Computed values

formula & symmetry & functional & result \\
\hline
InZrHf6 & Amm2, orthorhombic & DFT-r2SCAN & states at the Fermi level 0.81 per eV per atom \\
In3SbTe2 (IST) & P-3m1, trigonal & r2SCAN+rVV10 & mean Bader charge (In) 0.64 e; mean Bader charge (Sb) -0.56 e; mean Bader charge (Te) -0.67 e \\
Cu2GdNaF8 & I422, tetragonal & r2SCAN+U & volume 12.5 Å³ per atom \\
Ga8Pt3Ca3 & C2/m, monoclinic & DFT-r2SCAN & calculated band gap with spin-orbit coupling 0.00 eV \\
Al2Ag12Mg5 & C2/m, monoclinic & DFT-r2SCAN & mean Bader charge (Mg) 1.55 e; mean Bader charge (Ag) -0.80 e; mean Bader charge (Al) 0.95 e \\
CuPt3Ca4 & Pmm2, orthorhombic & DFT-r2SCAN & states at Fermi level with spin-orbit coupling 0.28 per eV per atom; cohesive energy with spin-orbit coupling 4.21 eV/atom \\
Pd3Sb & Pmmn, orthorhombic & DFT-r2SCAN & resistivity times mean free path along worst axis 17.7 ×10⁻¹⁶ Ω m² \\
Nb2W3Mo2 & C2/m & DFT-r2SCAN & colour CIELAB (L*) 80; colour CIELAB (a*) 2; colour CIELAB (b*) 0.00; colour CIELAB (C*) 2 \\
C8H10BLiO10 & P-1 & r2SCAN+rVV10 & field gradient Vzz (Li) 0.076 ×10²¹ V/m²; field gradient's asymmetry (Li) 0.10; quadrupole coupling size (Li) 0.073 MHz; highest NQR line (Li) 0.037 MHz; field gradient Vzz (B) -0.50 ×10²¹ V/m²; field gradient's asymmetry (B) 0.39 \\
Ga2NiMn & P4/mmm, tetragonal & DFT-r2SCAN & nearest neighbours (Mn–Ga) 2.59 Å; nearest neighbours (Ni–Ga) 2.59 Å \\
Zn6Co & Cmmm, orthorhombic & DFT-r2SCAN & plasma frequency 3.73 eV; rms Fermi velocity 5.15 ×10⁵ m/s; resistivity times mean free path 20.3 ×10⁻¹⁶ Ω m²; lowest plasma frequency 2.65 eV; highest plasma frequency 4.51 eV; resistivity times mean free path along best axis 14.2 ×10⁻¹⁶ Ω m² \\
BiMg2CaP & P3m1, trigonal & r2SCAN+rVV10 & mean Bader basin volume (Ca) 14.9 Å³; mean Bader basin volume (Mg) 7.2 Å³; mean Bader basin volume (Bi) 53.2 Å³; mean Bader basin volume (P) 44.3 Å³ \\